Calculated properties

According to DFT (PBE), Sn$_{3}$Ge$_{5}$ (P3m1) ((0001) biaxial strain, ε$_{∥}$ = +1%, ε$_{⊥}$ = 0) has an energy relative to the unstrained cell of 2.085 meV/atom and a mean in-plane stress, positive in tension of 1.140 GPa. According to DFT (PBEsol), Cd$_{4}$BeSe$_{2}$Te$_{3}$ (Cm) (-1% [001] uniaxial strain) has an energy relative to the unstrained cell of 0.311 meV/atom and a uniaxial stress, positive in tension of -0.315 GPa. According to DFT (PBE), Nb$_{2}$Li$_{16}$N$_{8}$O (R-3) (-1.5% (11-20) biaxial strain) has an energy relative to the unstrained cell of 2.456 meV/atom and a mean in-plane stress, positive in tension of -2.689 GPa. At the DFT (PBE) level, Ge$_{2}$Sn$_{3}$SiN$_{8}$ (Pm) ((100) biaxial strain, ε$_{∥}$ = +1.5%, ε$_{⊥}$ = 0) shows an energy relative to the unstrained cell of 6.343 meV/atom and a mean in-plane stress, positive in tension of 4.788 GPa. At the PET-OMAD-S (machine-learned potential) level, wurtzite SiGe (P63mc) (-1.2% biaxial strain in the (11-20) plane) shows an energy relative to the unstrained cell of 2.936 meV/atom and a mean in-plane stress, positive in tension of -1.901 GPa. At the DFT-LDA level, CuAu-ordered InGaP$_{2}$ ((001) biaxial strain, ε$_{∥}$ = +2.4%, ε$_{⊥}$ = 0) shows an energy relative to the unstrained cell of 13.36 meV/atom and a mean in-plane stress, positive in tension of 3.859 GPa. At the MACE-MPA-0 (machine-learned potential) level, SnGe$_{3}$Si$_{2}$N$_{8}$ (Pm) (+1% (001) biaxial strain) shows an energy relative to the unstrained cell of 2.132 meV/atom and a mean in-plane stress, positive in tension of 2.684 GPa. According to PET-MAD-S 1.6 (machine-learned potential), PdNi3Ge2Si2 (Pm) (+2% biaxial strain in the (001) plane) has an energy relative to the unstrained cell of 6.567 meV/atom and a mean in-plane stress, positive in tension of 3.882 GPa. At the DFT (PBE) level, ZrHf$_{3}$N$_{2}$ (Amm2) (-2% (001) biaxial strain) (remark: doubtful) shows an energy relative to the unstrained cell of 17.47 meV/atom. According to DFT (PBEsol), Bi$_{2}$Sn$_{2}$Ni$_{3}$ (C2/m) (-3% (010) biaxial strain) has an energy relative to the unstrained cell of 15.63 meV/atom and a mean in-plane stress, positive in tension of -4.831 GPa. According to MACE-MPA-0+D3(BJ) (machine-learned potential), SnSb$_{2}$O$_{6}$ (R3) (+1.5% [11-20] uniaxial strain) has an energy relative to the unstrained cell of -0.264 meV/atom and a uniaxial stress, positive in tension of -0.265 GPa. At the DFT-LDA level, K2SeBr6 (Fm-3m) (+2% uniaxial strain along [110], other dimensions held) shows an energy relative to the unstrained cell of 1.092 meV/atom and a uniaxial stress, positive in tension of 0.670 GPa. According to PET-OMAD-S (machine-learned potential), HfZr2TiO8 (Pm) (+1.2% shear strain between [010] and [100]) has an energy relative to the unstrained cell of 0.208 meV/atom and a shear stress of 0.640 GPa. According to DFT (PBE), Ti$_{2}$PbBaO$_{6}$ (Imm2) (-1.5% (001) biaxial strain) has an energy relative to the unstrained cell of 5.620 meV/atom and a mean in-plane stress, positive in tension of -4.612 GPa. At the DFT-LDA level, Hg4Te3Se (P-43m) (+1.6% uniaxial strain along [110]) shows an energy relative to the unstrained cell of 0.929 meV/atom and a uniaxial stress, positive in tension of 0.628 GPa. At the PET-MAD-S 1.6 (machine-learned potential) level, GeSi3O8 (C2/m) (+1% uniaxial strain along [001]) shows an energy relative to the unstrained cell of 0.827 meV/atom and a uniaxial stress, positive in tension of 3.069 GPa. At the SevenNet-l3i5 (machine-learned potential) level, ZrHfN$_{2}$ (P4/mmm) (-1.5% strain along the [110] axis, no transverse cell relaxation) shows an energy relative to the unstrained cell of 4.325 meV/atom and a uniaxial stress, positive in tension of -7.931 GPa. According to PET-OMat-S (machine-learned potential), Sn$_{2}$Si$_{2}$Ge$_{3}$C (Cm) ((100) biaxial strain, ε$_{∥}$ = +3%, ε$_{⊥}$ = 0) has an energy relative to the unstrained cell of 17.29 meV/atom and a mean in-plane stress, positive in tension of 3.893 GPa. At the DFT (PBE) level, SnGe2Se2Te (P3m1) (+1.5% uniaxial strain along [11-20]) shows an energy relative to the unstrained cell of 1.037 meV/atom and a uniaxial stress, positive in tension of 0.876 GPa. At the PET-OMAD-S (machine-learned potential) level, LiLaTiO4 (P4/nmm) (-1.5% biaxial strain in the (001) plane) (remark: doubtful: it relaxed to a cell whose proportions differ from the given one's by over 8%) shows an energy relative to the unstrained cell of 4.507 meV/atom and a mean in-plane stress, positive in tension of -3.943 GPa. According to MACE-MPA-0 (machine-learned potential), Pb2ZrTiO6 (P4mm) (+1% uniaxial strain along [100]) has an energy relative to the unstrained cell of 0.430 meV/atom and a uniaxial stress, positive in tension of 0.994 GPa. According to rigid-ion Morse (force field), ZrGeO4 (I-4m2) (+3% biaxial strain in the (110) plane) (remark: doubtful: it relaxed to a cell whose proportions differ from the given one's by over 8%) has an energy relative to the unstrained cell of 19.01 meV/atom and a mean in-plane stress, positive in tension of 8.110 GPa. According to GFN1-xTB (tight binding), boron nitride (Fmm2) (-1% [010] uniaxial strain) has an energy relative to the unstrained cell of 0.034 meV/atom and a uniaxial stress, positive in tension of -0.115 GPa. At the PET-OMat-S (machine-learned potential) level, MoWN$_{2}$ (Imm2) (+2.4% (001) biaxial strain) shows an energy relative to the unstrained cell of 22.98 meV/atom and a mean in-plane stress, positive in tension of 14.55 GPa. According to PET-MAD-S 1.6+D3(BJ) (machine-learned potential), a free-standing 2D crystal of ScSbSeTe$_{2}$ (ε = +1% along the shortest lattice translation, zero transverse strain) has an energy relative to the unstrained cell of 0.569 meV/atom and a uniaxial stress, positive in tension of 0.635 N/m. According to DFT (PBEsol), a free-standing 2D crystal of WSSe (biaxial strain ε$_{∥}$ = +1.5%) has an energy relative to the unstrained cell of 6.601 meV/atom and a mean in-plane stress, positive in tension of 2.384 N/m. According to MACE-MPA-0 (machine-learned potential), CuGaO2 (R3m) (+3% biaxial strain in the (0001) plane, other dimensions held) has an energy relative to the unstrained cell of 21.82 meV/atom and a mean in-plane stress, positive in tension of 8.694 GPa. According to rigid-ion Morse (force field), Ti$_{2}$ZrBa$_{3}$O$_{9}$ (Pmm2) (+2% [001] uniaxial strain) (remark: doubtful) has an energy relative to the unstrained cell of 3.533 meV/atom and a uniaxial stress, positive in tension of 4.051 GPa. According to DFT (PBEsol), Sn$_{2}$MgO$_{5}$ (Cmcm) (+2% strain along the [010] axis, no transverse cell relaxation) has an energy relative to the unstrained cell of 3.957 meV/atom and a uniaxial stress, positive in tension of 5.075 GPa. According to PET-OMAD-S (machine-learned potential), cubic perovskite barium titanate (+0.5% [110] uniaxial strain) has an energy relative to the unstrained cell of 0.275 meV/atom and a uniaxial stress, positive in tension of 1.389 GPa. At the SevenNet-l3i5 (machine-learned potential) level, Ge3Si3N8 (C2) (+2% biaxial strain in the (010) plane, other dimensions held) shows an energy relative to the unstrained cell of 12.12 meV/atom and a mean in-plane stress, positive in tension of 8.839 GPa. At the DFT (PBEsol) level, zincblende gallium antimonide (+0.8% [001] uniaxial strain) shows an energy relative to the unstrained cell of 0.292 meV/atom and a uniaxial stress, positive in tension of 0.460 GPa.